Crystal, System, Functional, Remark, Distance of the nearest zinc neighbor from the vacancy center [Å], Distance of the 2nd to 4th closest Zn atoms from the vacancy site [Å]
B4 ZnO, "O vacancy, neutral charge state", r2SCAN meta-GGA, a lower structure may have been missed; this charge state may not be the stable one, 1.72, 1.75